Calculated properties

crystal	system	theory	Bader net atomic charge on the reacting Si atom, transition state [e]
α-cristobalite SiO₂(101) with 4.9 Q3 silanols (single Si-OH) per nm²	reaction O-H* + Si(nPr)(OMe)3 → O-Si(nPr)(OMe)2* + MeOH (first ligand exchange), 1.63 nm² cell	r2SCAN+rVV10	3.22